Within r²SCAN, triclinic Al7 N16 Sc1 Ti8 in P$\bar{1}$, triclinic is found to have a G-modulus of 201 GPa and a Young's modulus E of 485 GPa.
Within r²SCAN, the (112) surface of D022 HfAl3 in I4/mmm (remark: on (112), with the saddle 0.31 eV below the gas) is found to have a r2SCAN E$_{act}$ for surface dissociation of H$_2$O (gas-phase initial state) of 0.00 eV.
orthorhombic Ba1 Hf4 N6 in Cmcm, orthorhombic was studied in HSE06, where its calculated E$_g$ equals 1.29 eV.
The (001) surface of Zr9S2 in I41/amd was studied in the study of adsorption in HSE06+D4 (starting from r²SCAN's structures) (remark: on one of two sides that nearly tie), where its H* adsorption energy ΔE$_{ads}$ (hybrid DFT, HSE06+D4) equals -1.36 eV.
Within r²SCAN, monoclinic B1 Hf3 Se3(001) surface in P2$_1$/m, monoclinic is found to have a surface energy σ of 0.26 J/m².
rhombohedral ordered Hf$_{0.75}$Ti$_{0.25}$C in R$\bar{3}$m, rhombohedral was studied in r²SCAN, where its G-modulus equals 190 GPa and its Young's modulus E equals 454 GPa.
Within r²SCAN+rVV10, monoclinic Si4 Y2 Zr3 in P2$_1$/c, monoclinic is found to have a D$_{calc}$ of 5.19 g/cm³, a signed distance to the hull of all other phases (positive above) of -25 meV/atom, an energy of cohesion of 6.06 eV atom⁻¹ and a DOS(E$_F$) of 0.61 per eV per atom.
Within r²SCAN+rVV10, monoclinic S2 Sc3 Se1 in C2/m, monoclinic is found to have a D$_{calc}$ of 4.18 g/cm³, a signed distance to the hull of all other phases (positive above) of 38 meV/atom, an energy of cohesion of 5.62 eV atom⁻¹ and a DOS(E$_F$) of 0.46 per eV per atom.
The (10-1) surface of CrSn7O16 in Immm was studied in r²SCAN, where its ionization potential (IP) equals 6.35 eV.
triclinic O24 Pr1 Sb7 Ti6 in P1, triclinic was studied in r²SCAN, where its heat of formation equals -2.43 eV atom⁻¹.
Within RPBE, the (301) surface of Ni8Ge in I4/mmm is found to have an oxygen adsorption energy calculated with the RPBE functional of 0.187 eV.
Within r²SCAN+rVV10, chalcopyrite lithium gallium telluride in I$\bar{4}$2d, tetragonal is found to have a heat of formation of -0.72 eV atom⁻¹.
rhombohedral Ag3 Sn1 Te3(01$\bar{1}$2) surface in R$\bar{3}$, rhombohedral was studied in r²SCAN+rVV10, where its E$_{vac}$ − E$_F$ equals 5.07 eV.
tetragonal Au7 Lu1 O32 Sr20 in I$\bar{4}$2m, tetragonal was studied in r²SCANh, where its calculated electronic band gap E$_g$ with SOC included equals 2.80 eV, its D$_{calc}$ equals 6.99 g/cm³ and its signed distance to the hull of all other phases (positive above) equals 40 meV/atom.
triclinic Pd15 Se32 Ta1 in P1, triclinic was studied in r²SCAN, where its volume equals 21.1 Å³ per atom.
Within a hydrogen-like model (on r²SCAN+rVV10's band mass), an interstitial copper atom in tetragonal Al1 In2 Sb3 in I$\bar{4}$m2, tetragonal (remark: a hydrogen-like estimate) is found to have a depth of the donor charge transition level from the CBM of 0.00 eV and a deepest defect transition level, from the nearer of the VBM and CBM of 0.00 eV.
Within r²SCAN, trigonal Al1 Dy1 Fe2(10$\bar{1}$0) surface in P$\bar{3}$m1, trigonal is found to have an adsorption energy of the undissociated N$_2$ molecule with the r²SCAN meta-GGA of -1.64 eV.
Within r²SCAN, the (10-3) surface of Hf2Zr3N4 in C2/m is found to have a surface energy σ of 1.67 J/m².
tetragonal K1 Sc1 Se4(211) surface in P4/nbm, tetragonal was studied in r²SCAN+rVV10, where its surface energy σ equals 0.54 J/m².
The (001) surface of RuSb in Pnma was studied in PBEsol, where its surface energy σ equals 1.58 J/m².
Within r²SCANh, triclinic Al7 As1 Cu16 In8 S16 Se16 in P1, triclinic is found to have a volume of 21.5 Å³ per atom.
Within a learned potential, harmonic, on a structure that the potential relaxed and DFT didn't, monoclinic Nb2 O7 Sn2 in C2/m, monoclinic is found to have a lowest Γ-point optical phonon frequency from a machine-learned potential (negative if imaginary) of 55 cm⁻¹, a highest Γ-point phonon frequency without LO-TO splitting (machine-learning potential) of 834 cm⁻¹, a lowest cell-doubling zone-boundary phonon frequency (MLIP, imaginary modes shown as negative) of 16 cm⁻¹, a largest imaginary phonon frequency from a machine-learning potential (given as negative, 0 if none) of 0 cm⁻¹, a highest phonon frequency from a machine-learned interatomic potential of 881 cm⁻¹ and an average phonon frequency from a machine-learning interatomic potential of 320 cm⁻¹.
Within r²SCAN+rVV10, tetragonal F56 I7 Ta1 Xe8(001) surface in I4, tetragonal is found to have a surface energy σ of 0.14 J/m².
orthorhombic Al3 Ti2 Zn1 in Cmmm, orthorhombic was studied in r²SCAN, where its net magnetic moment μ equals 0.00 μB per atom.